Computed values

Formula & Symmetry & System & Functional & Density of states within about 0.2 eV of the Fermi level [states/eV per atom] \\
\hline
NbMoN2 & P-6m2 & (11-20) surface, 7.3 Å film & DFT (PBEsol) & 0.411 \\
RuCuAl4 & I422 & (100) surface, 5.9 Å film & rev-vdW-DF2 & 0.634 \\